Task: estimate the DFT (r2SCAN) result for InSnP (P3m1).
Answer: net magnetic moment μ 0.00 Bohr magnetons per atom

Q: What does r2SCAN+rVV10 give for Ca2HgN (P63/mmc)?
A: The mass per unit volume is 5.76 g/cm³, the formation energy with respect to competing phases is 29 meV/atom, the cohesion energy is 3.32 eV per atom and the density of states at the Fermi energy is 0.36 per eV per atom.

Task: estimate the DFT (r2SCAN) result for K₂MgCl₄ (I4/mmm).
Answer: mass per unit volume 2.13 g/cm³ and formation energy with respect to competing phases 9 meV/atom

Task: estimate the r2SCAN+rVV10 result for GeBrCl₄ (P3̄).
Answer: mass per unit volume 2.24 g/cm³, formation energy with respect to competing phases 63 meV/atom and cohesion energy 2.70 eV per atom

Q: What does DFT (r2SCAN) give for PdZn₂ (Pnma) (wavelength: 633, thickness: 10)?
A: The CIE b* is 10, the C* value in CIELAB colour space is 10, the solar-weighted absorptance of a planar surface is 29 %, the visible light transmittance of a film 10 nm thick is 24 %, the spectral bandwidth of optical hyperbolicity is 0.00 eV and the polarization contrast in reflectance at 633 nm is 14 points.

Q: What does r2SCAN+rVV10 give for NbS₂ICl (C2/m)?
A: The net magnetic moment μ is 0.00 Bohr magnetons per atom.

Task: estimate the DFT (r2SCAN) result for BaSb₂O₄ (C2/m).
Answer: electron Fröhlich coupling constant α 5.06, large-polaron binding energy E_p (electrons) 243.8 meV, electronic dielectric constant used for the polaron calculation 3.56, static dielectric constant ε_0 in the Fröhlich polaron model 32.3 and average LO phonon energy 44 meV

Task: estimate the DFT (r2SCAN) result for Ti₂B₂N (R3̄m).
Answer: ω_max(Γ) without LO-TO splitting 931 cm-1, min. optical phonon freq. 153 cm-1 and root-mean-square vibrational frequency 512 cm-1